First-principles data

formula; symmetry; case; method; remark; result
H-passivated Si₀.₇₅Ge₀.₂₅(001)-(2×1) strained to the Si lattice constant (−1.0%); -; "reaction Si2H6(g) + H* → SiH3* + SiH4(g) (exchange with a surface group; the molecule's Si atom gives one of its own H atoms to the leaving group, and takes the surface's) at a surface Si atom, 2.36 nm² surface cell"; HSE06-D3(BJ)//r2SCAN+rVV10; "not checked against measurements; one random arrangement of the alloy"; "adsorption energy before reaction (negative if bound) -0.55 eV; reaction energy (from the separated reactants to the separated products) -0.40 eV; reaction energy (from the separated reactants to the adsorbed products, before desorption) -0.62 eV; desorption energy of the gaseous product 0.23 eV"
Ti5Si3; P63/mcm; Na migration by the interstitial mechanism; r²SCAN; -; "magnetic moment of Na (at the transition state) 0.0 μB; relaxation volume (at the transition state) 18.1 Å³; shortest Na-Ti distance (at the transition state) 2.28 Å; shortest Na-Si distance (at the transition state) 2.88 Å"
reaction chain-C6* → CCCCC* + C* on Al/Rh-terminated RhAl(110); -; chain-C6: a chain of bare carbon atoms; optB88-vdW//rev-vdW-DF2; the same calculation in rev-vdW-DF2 missed its lab check; activation barrier from the adsorbed reactant 2.50 eV
Ti-substituted HfO₂ (monoclinic, P21/c) with a Ti cation fraction of 12.5%; -; +2% biaxial strain relative to the polar phase's (001) plane, lowest-energy orientation for this phase, one Hf₂₈Ti₄O₆₄ SQS cell; r2SCAN+rVV10; -; "mean Bader charge of Ti 2.35 e; mean Bader charge of Hf 2.72 e; mean Bader charge of O -1.34 e"
fluorinated (010)-oriented beta-phase Ga₂O₃, fluorine areal density 11.6×10¹⁴ cm⁻²; -; reaction Ga* + 3 F* + Al(CH3)3(g) → Ga vacancy + GaF2(CH3)(g) + AlF(CH3)2(g) at a top Ga atom (originally bonded to 3 F and 2 O), 1.37 nm² surface cell; rev-vdW-DF2//r2SCAN+rVV10; "r2SCAN+rVV10 missed its lab check on which materials etch; the surface is metastable, as it has a lower form"; overall reaction energy per atom removed 2.35 eV
α-Al₂O₃; -; Sc at the Al position (ScAl), isotropic average, with 1e20 neutral defects per cm³; PBEsol (partly with r2SCAN force constants) + T-matrix and Boltzmann transport; the same calculation in r2SCAN missed its lab check; "reduction of the lattice thermal conductivity at 300 K 12 %; added thermal resistivity at 300 K 3.7 m K/kW"
H-covered Ge(001)-2×1, with one C atom as the first atom's partner in its dimer; -; reaction H* + H* → H2(g) (recombinative desorption) at neighbouring atoms of two dimers in one row (Ge-H and Ge-H), 2.56 nm² surface cell; r2SCAN+rVV10; this method missed its lab check on barriers; "activation barrier 1.67 eV; reverse barrier (from the adsorbed products) 0.13 eV"
4H-SiC; P63mc; interstitial Ni, 4H polytype, neutral, averaged over directions; r2SCAN + T-matrix and Boltzmann transport; this method missed its lab check; "threshold defect concentration (lowering the lattice thermal conductivity at 300 K by 10%) 2.4e+18 cm⁻³; threshold defect concentration (lowering the lattice thermal conductivity at 300 K by 50%) 7.4e+19 cm⁻³"
native oxide of tungsten, modeled as amorphous WO₃ with 4.1 OH per nm²; -; "reaction O-[C3H9Si]* + MoCl5 → O-MoCl4* + [C3H9Si]Cl at a full inhibitor layer of (dimethylamino)trimethylsilane (bound by SiMe3(NMe2) + H* → SiC3H9* + C2H7N; 2.7 per nm²), less one molecule per cell,, supercell area 1.46 nm², p_gas = 10 Pa"; transition-state theory on rev-vdW-DF2//r2SCAN+rVV10; "not checked against measurements; an unconfirmed saddle; one patch of a glass that a learned potential made; other bonds change too; with estimated vibrations"; "log10 of the net rate per site in s⁻¹, ignoring competing reactions (250 °C) -19.4; log10 of the net rate per site in s⁻¹, ignoring competing reactions (400 °C) -15.2; log10 of the net rate per site in s⁻¹, ignoring competing reactions (550 °C) -12.4"
bilayer of α-In2Se3-type In2S3 (fourfold side down) on α-In2Se3-type In2S3 (fourfold side up) sliding from AcBbA BcCaB to AcBbA CaAbC stacking; -; site letters run upward through the stack, cations lowercase and anions uppercase; optB86b-vdW; not checked against measurements; "2D elastic constant C11 of one layer 78.9 N/m; 2D elastic constant C12 of one layer 28.6 N/m"
hydrogen interstitial defect in amorphous In-Ga-Zn oxide of metal composition In:Ga:Zn = 3:2:1; -; 174-atom model no. 8; HSE06; "a learned potential made the glass; not checked against measurements; the RPA puts such levels lower in energy"; "transition level below conduction band (+1/-1, between each charge's most stable site, counting only the hydride at -1) -0.71 eV; transition level below conduction band (+1/-1, between each charge's most stable site) -0.50 eV"
gaseous WCl2(NH2); -; name: amidodichlorotungsten; ωB97X-D3(BJ); -; "W-Cl distance (center to ligand) 2.280 Å; W-N distance 1.916 Å; Cl-W-Cl angle 125 degrees; Cl-W-N angle 118 degrees"
amorphous In-Ga-Zn-O (In:Ga:Zn = 4:2:3); -; "O atom (bonded to 3 In and 1 Zn; 3.96 Å from the defect) at an O vacancy (charge +2; the missing O was bonded to 2 In, 1 Ga and 1 Zn; nearest metals Zn at 2.0 Å, In at 2.2 Å, Ga at 2.3 Å, In at 2.6 Å and Zn at 3.1 Å)"; LAK on r2SCAN geometries; "such values missed their lab check; a learned potential made the glass"; quadrupole coupling C_Q of ¹⁷O -3.52 MHz
wurtzite GaN; -; K at the Ga position (KGa); r²SCAN; -; "distance from the K atom to its nearest neighbour, N (charge -2) 2.37 Å; displacement of the K atom from the lattice site (charge -2) 0.26 Å"
amorphous SiO₂ surface with an OH density of 4.1 nm⁻²; -; trimethylgallium adsorbed, 1.45 nm² supercell; r2SCAN+rVV10; "not checked against measurements; one patch of a glass that a learned potential made; the slab has a lower form"; molecular adsorption energy (negative if bound) -0.80 eV
the aqueous cleavage of the Si-F bond of Si(OSiH3)3-F (a cluster model of fluorinated SiO2) by water (helped by NH3); -; 3 further explicit waters, etchant at 1 mol/L, associative path; r2SCAN-D4/SMD//B3LYP-D4; this method missed its lab check; "Gibbs energy barrier at 25 °C (largest rise from the reactants or any minimum reached first) 45.4 kJ/mol; log10 of the Eyring rate per bond in s⁻¹ (25 °C, 1 mol/L of etchant) 4.8"
BiPtSe; P213; r2SCAN structure; r2SCAN+SOC + Boltzmann transport with a constant relaxation time; "the same calculation in r2SCAN missed its lab check on Hall coefficients for a constant mean free path; the mean Hall coefficient's sign depends on the scattering that is assumed"; ordinary weak-field Hall coefficient at 295 K (negative if electron-like) -4.95 ×10⁻¹⁰ m³/C
alpha-Si₃N₄; -; Ce at the Si position (CeSi), Wyckoff 6c, CN = 4 (N), d_avg = 1.74 Å; G0W0@r2SCAN + r2SCAN relaxation energies; "less sure for a partly filled d or f shell; the host's gap may be too narrow; a doubtful quasiparticle; not converged with the cell's size; not checked against measurements"; transition level above valence band (0/-1) 3.00 eV
a free-standing (10-10) film of 6 cation layers cut from wurtzite (P63mc) ZnO; -; 2×1 cell, with 1 × (O replaced by 2 F) on each face per 34 Å² cell; r2SCAN on r2SCAN+rVV10 geometries; not checked against measurements; "surface energy (mean of both faces, relative to the crystal and free HF and H2O at 0 K) 0.32 J/m²; energy relative to the bulk wurtzite (P63mc) phase and free HF and H2O at 0 K 56.0 meV per cation; energy change from the bare film (per O replaced by 2 F, taking up HF and giving off H2O, negative if favorable) -1.671 eV; magnitude of the difference between its faces' vacuum levels 0.01 eV"
CaZrO₃ in its perovskite form; -; single-domain (111) film, 0% epitaxial strain, P21/c phase, pseudocubic setting a ≤ b ≤ c, T = 0 K, fixed strain; PBEsol; not checked against measurements; "permittivity between fields of ±1 MV/cm (normal to the film) 44.1; polarization induced by 1 MV/cm (normal to the film) 3.81 μC/cm²; energy density stored at 1 MV/cm (normal to the film) 1.89 J/cm³"
bare (110) face of Mo; -; one impact of a neutral 25 eV Ar atom, target at 0 K, bombarded at normal incidence, line of incidence 1.56 and 1.68 Å from two Mo atoms in the top surface plane, depth zero at the highest host atom, negative on the vacuum side; r2SCAN molecular dynamics; one trajectory, not a mean; "kinetic energy of the projectile (at 1.2 fs) 25.03 eV; kinetic energy of the projectile (at 7.1 fs) 24.98 eV; kinetic energy of the projectile (at 13 fs) 24.62 eV; kinetic energy of the projectile (at 19 fs) 23.48 eV; kinetic energy of the projectile (at 25.3 fs) 19.55 eV; kinetic energy of the projectile (at 32.8 fs) 9.37 eV"
CoSi₂; Fm3̄m; unsupported (100) film with a thickness of 0.71 nm, made, 5-atomic-layer slab, Si termination on both surfaces, ordered N overlayer adsorbed on the upper one at a coverage of 7.1 atoms/nm², 300 K, current ∥ [011]; RPBE on rescaled r2SCAN geometries; not checked against measurements; "ballistic conductance per width 5.23 G₀/nm; ballistic conductance per cross-sectional area 0.565 ×10¹⁵ S/m²; ratio to the bulk's ballistic conductance per area 0.721; ratio to the bulk's conductivity (at the same constant relaxation time) 0.533; ratio to the clean film's ballistic conductance (along the same crystal direction) 0.847"
Cl-loss channel forming W(NH₂)⁻ in DEA to gaseous WCl(NH₂); -; -; r2SCAN-D4//ωB97X-D3(BJ); "not checked against measurements; a ground state's spin is unsure"; thermochemical threshold energy at 0 K 4.32 eV
amorphous In-Ga-Zn-O (In:Ga:Zn = 2:1:2); -; "O atom (neighbours In at 2.05 Å (which has 4 O), Zn at 2.06 Å (4 O), In at 2.16 Å (5 O), In at 2.38 Å (6 O); 2.68 Å from the defect) at interstitial H (charge 0; as H on metal; nearest metals Zn at 1.7 Å, Ga at 3.0 Å, Zn at 3.4 Å, In at 3.4 Å and In at 3.5 Å)"; HSE06 on r2SCAN geometries; "a learned potential made the glass; the structure isn't a minimum in HSE06; this form is never the stable one in HSE06"; "isotropic ¹⁷O hyperfine coupling -32.5 MHz; principal ¹⁷O hyperfine value (smallest in size) -18.7 MHz; principal ¹⁷O hyperfine value (middle in size) -18.7 MHz; principal ¹⁷O hyperfine value (largest in size) -60.1 MHz"